When the gas-phase dissociative electron attachment e⁻ + AlCl2(OMe) → AlCl(OMe)⁻ + Cl is calculated with ωB97M-V//ωB97X-D3(BJ) (remark: not checked against measurements), the thermodynamic threshold energy at 0 K is 3.05 eV.
We ran PBE0-D3(BJ)//ωB97X-D3(BJ) on the gas-phase electron-impact dissociative ionization e + GeCl(OH) → Ge(OH)⁺ + Cl + 2e (remark: not checked against measurements) and found that its thermodynamic threshold energy at 0 K is 11.20 eV.
When the H–O complex (H<sub>i</sub>–O<sub>i</sub>) in monoclinic HfO<sub>2</sub> (lowest formation energy configuration for each q) is calculated with hybrid DFT (HSE06) (remark: not checked against measurements), the (-1/+1) transition level above the valence band is 2.06 eV, the pressure coefficient of the (+1/-1) transition level relative to the valence band maximum is 3 meV/GPa and the shift per unit pressure of the (+1/-1) trap depth measured from the conduction band edge, E<sub>C</sub> − E<sub>T</sub> is -3 meV/GPa.
When an O atom (bonded to 1 In and 3 Zn; 2.83 Å from the defect) at an O vacancy (charge +2; the missing O was bonded to 2 In and 2 Zn; nearest metals In at 2.2 Å, Zn at 2.3 Å, Zn at 2.4 Å, In at 2.6 Å and Zn at 3.4 Å) in a-In-Zn-O (cation ratio In:Zn = 1:2) is calculated with DFT (r2SCAN) (remark: such values missed their lab check; a learned potential made the glass; includes a lasting rearrangement of the glass), the NQCC C_Q for ¹⁷O is 2.04 MHz and the quadrupole asymmetry parameter η is 0.61.